Task: estimate the B2GP-PLYP-D3(BJ)//ωB97X-D3(BJ) result for the appearance of O⁺ from gaseous ScOF under electron impact (co-products: ScF + 2 e⁻) (remark: not checked against measurements).
Answer: thermochemical threshold energy at 0 K 20.42 eV

Q: What does B2GP-PLYP-D3(BJ)//ωB97X-D3(BJ) give for the gas-phase dissociative ionization e⁻ + SnMeBr3 → SnMeBr2 + Br⁺ + 2 e⁻ (remark: not checked against measurements)?
A: The thermochemical threshold energy at 0 K is 14.86 eV.

Task: estimate the B2GP-PLYP-D3(BJ)//ωB97X-D3(BJ) result for the gas-phase dissociative electron attachment e⁻ + GeH3(SiMe3) → GeH2(SiMe3)⁻ + H (remark: not checked against measurements).
Answer: thermochemical threshold energy at 0 K 1.75 eV

Q: What does ωB97M-V//ωB97X-D3(BJ) give for the gas-phase dissociative ionization e⁻ + nPrSH → CH2CH2SH + CH3⁺ + 2 e⁻ (parent molecule: 1-propanethiol) (remark: not checked against measurements)?
A: The thermochemical threshold energy at 0 K is 13.50 eV.

Q: What does ωB97M-V//ωB97X-D3(BJ) give for the gas-phase dissociative ionization e⁻ + WO2(OMe)2 → WO2(OMe) + OCH3⁺ (rearranged) + 2 e⁻ (remark: not checked against measurements)?
A: The thermochemical threshold energy at 0 K is 11.71 eV.

Q: What does B2GP-PLYP-D3(BJ)//ωB97X-D3(BJ) give for the gas-phase dissociative ionization e⁻ + CF3CH=CF2 → CF3CHCF⁺ (rearranged) + F + 2 e⁻ (parent molecule: 1,1,3,3,3-pentafluoropropene) (remark: this method's mean absolute error is over its lab check's limit)?
A: The thermochemical threshold energy at 0 K is 12.33 eV.

Task: estimate the CCSD(T)//ωB97X-D3(BJ) result for the appearance of Cl⁺ from gaseous MoO2ClBr under electron impact (co-products: MoO2Br + 2 e⁻) (remark: not checked against measurements; some of this molecule's thresholds have a large triples correction).
Answer: thermochemical threshold energy at 0 K 17.09 eV

Q: What does CCSD(T)//ωB97X-D3(BJ) give for the appearance of O⁺ from gaseous MnO2 under electron impact (co-products: MnO + 2 e⁻) (remark: not checked against measurements; some of this molecule's thresholds have a large triples correction; spin-contaminated)?
A: The thermochemical threshold energy at 0 K is 17.94 eV.

Task: estimate the PBE0-D3(BJ)//ωB97X-D3(BJ) result for the gas-phase ion-pair formation e⁻ + Mo(allyl)(CO)2 → Mo(CO)2⁺ + allyl⁻ + e⁻ (remark: not checked against measurements; a ground state's spin is unsure).
Answer: thermochemical threshold energy at 0 K 9.59 eV

Task: estimate the CCSD(T)//ωB97X-D3(BJ) result for dissociative attachment of an electron to an isolated Te(SiH3) molecule yielding SiH3⁻ and atomic Te (remark: not checked against measurements).
Answer: thermochemical threshold energy at 0 K 1.19 eV

Task: estimate the ωB97M-V//ωB97X-D3(BJ) result for the gas-phase dissociative ionization e⁻ + HfCl4(NHMe2) → HfCl4 + HNMe2⁺ + 2 e⁻ (remark: not checked against measurements).
Answer: thermochemical threshold energy at 0 K 9.35 eV

Task: estimate the B2GP-PLYP-D3(BJ)//ωB97X-D3(BJ) result for the gas-phase dissociative electron attachment e⁻ + Ti(OMe)4 → Ti(OMe)3⁻ + OCH3 (remark: not checked against measurements).
Answer: thermochemical threshold energy at 0 K 4.15 eV